DFT results

compound & symmetry & system & theory & result \\
\hline
Ir3Si5 & P2_1/c, No. 14 & Fe dopant on an Ir site (Fe_Ir) & r2SCAN, against HSE06's band edges & depth ΔE of the deepest defect level from the closer of Ec and Ev 0.08 eV \\
thallium chromate & Pnma, No. 62 & - & r2SCAN+rVV10 & G 12 GPa; elastic modulus 32 GPa \\
BiFeO3 & P4mm & (100) surface & the study of adsorption in HSE06 (starting from r2SCAN's structures) & E_ads of OH (HSE06) 0.85 eV \\
CrHf4N5 & R-3m, No. 166 & - & r2SCAN & formation energy from the elements -1.65 eV per atom \\
Sc3AgN (103) & I4/mcm, No. 140 & - & r2SCAN & surface energy γ 1.65 J m-2 \\
LaIr2Ge2 (112) & P4/nmm, No. 129 & - & r2SCAN+rVV10 & work function 4.00 eV \\
Fe2Ga3 & P-3m1, No. 164 & - & PBEsol & volumetric mass density 7.58 g/cm3; energy above the convex hull of competing phases 59 meV/atom; density of states at the Fermi level 0.46 per eV per atom \\
SrCa3Ni & P-1 & - & r2SCAN+rVV10 & formation energy from the elements 0.00 eV per atom \\
Mo2(PO4)(P2O7) & C2 & - & r2SCAN+U & formation energy from the elements -2.32 eV per atom \\
ordered Ga0.25Al1.75Te4O11 & P1, No. 1 & - & r2SCANh & formation energy from the elements -1.68 eV per atom \\
V3MoO6 & R3, No. 146 & element: Mo & PBEsol+U+V & mean linear-response U 4.59 eV; metal–ligand Hubbard ⟨V⟩ (LR) 0.99 eV; d-orbital contribution to the valence band maximum from PBEsol+U+V 61 % \\
Sc5SnTe5 & C2/m & - & r2SCAN & G 36 GPa; elastic modulus 88 GPa \\
Ta10Si6N & Pmma, No. 51 & no spin & r2SCAN & volumetric mass density 12.93 g/cm3; E_coh per atom 7.27 eV per atom; density of states at the Fermi level 0.473 per eV per atom \\
ZrMoMn & Imma & (211) surface & r2SCAN & work function 3.90 eV \\
Hg5Te4Se & I-4 & - & r2SCAN+rVV10 & bulk elastic modulus 45 GPa \\
Ca7MgV8O16 & C2/m, No. 12 & - & HSE06 & atomic volume 11.3 Å3/atom \\
lithium nickel silicate & Pmn2_1, No. 31 & - & r2SCAN+U & largest atomic magnetic moment 1.66 Bohr magnetons; saturation magnetization 0.00 T; energy gain of the FM state over the most stable alternative spin configuration -7 meV per magnetic atom \\
kesterite silver zinc tin sulfide & - & - & r2SCAN+rVV10 & G 15 GPa; elastic modulus 43 GPa \\
ordered CdSnSb0.5As1.5 & C2, No. 5 & - & the study of doping limits (r2SCAN+rVV10, against HSE06's band edges) & n-type doping limit (E_CBM − EF) -0.67 eV; p-type doping limit above the VBM -0.06 eV \\
tetragonal thallium indium diselenide & - & - & the study of doping limits (r2SCAN+rVV10, against HSE06's band edges) & n-type doping limit (E_CBM − EF) -0.22 eV \\
LaPd2P2 & I4/mmm, No. 139 & - & r2SCAN & net magnetic moment μ 0.00 μ_B/atom \\
Sb5Se8 & F-43m, No. 216 & - & r2SCAN+rVV10 & G 4 GPa; elastic modulus 12 GPa \\
Sb2OF8 & C2/c & - & r2SCAN+rVV10 & net magnetic moment μ 0.00 μ_B/atom \\
C14 Laves phase YRe2 (10-12) & - & - & r2SCAN+rVV10 & surface energy γ 2.69 J m-2 \\